compound; system; method; remark; harmonic vibrational frequency of the band's lowest mode [cm^-1]; ω_harm (highest mode of the band) [cm^-1]
α-cristobalite SiO2(101) with 4.9 single silanols per nm²; "band of the antisymmetric Si-C stretch of CH3 bonded to Si (mixed with the motion of the slab's own bonds; rock of CH3 bonded to Si; 2 modes per cell) at the reacting site before the step O-SiMe3* + SiCl4 → O-SiCl3* + SiMe3Cl (earlier: SiMe3(NMe2) binds at O-H and loses NMe2 as HNMe2), 1.6 nm² cell"; r2SCAN+rVV10; "such values missed their lab check in r2SCAN+rVV10; less sure, as it couples to atoms that were held"; 688; 692
clean Si(001)-2×1; band of the bend of GeH bonded to three Si (2 modes per cell) at the reacting site after the step SnH4(g) → SnH3* + H* (at neighbouring atoms of two dimers in one row (bare Ge and bare Ge)), 2.4 nm² cell; r2SCAN+rVV10; the product may have lower forms; 568; 578